| crystal | symmetry | theory | Sn-site bond length averaged over the 6 nearest neighbours [Å] |
|---|---|---|---|
| Sn4N5 | C2/m | DFT-r2SCAN | 2.270 |
| F8NiSn2Sr | P2/m, No. 10 | DFT-PBEsol | 2.387 |
| S3Se3Sn2Zr | Cm, No. 8 | r²SCAN+D3(BJ) | 2.633 |
| S3Se5Sn3Zr | Cm, No. 8 | r²SCAN+D3(BJ) | 2.662 |
| Ta2SnTe6 | C2/m | rVV10 | 3.024 |
| HfS3Se3SnZr | Cm, No. 8 | r²SCAN+D3(BJ) | 2.643 |
| Mg2N4SnZr | P2/m, No. 10 | DFT-r2SCAN | 2.226 |
| VSnSe3Te | Pm | r²SCAN+D3(BJ) | 2.791 |
| Hf2SnSe6 | C2/m | r²SCAN+rVV10 | 2.712 |
| S3Se3Sn4Zn2 | C2/m, No. 12 | DFT-r2SCAN | 2.946 |
| SnPt2S2Se4 | Cm | HSE06+D3 | 2.613 |
| Sn4S3Te | C2/m | DFT-r2SCAN | 2.984 |
| Hf4SnSSe9 | Cm | HSE06+D3 | 2.655 |
| Se2SnTe6Zr3 | P2/m, No. 10 | r²SCAN+rVV10 | 2.963 |
| SnTa2Se4 | C2/m | DFT-PBEsol | 2.984 |
| SnBi4S7 | Cm | r²SCAN+rVV10 | 2.868 |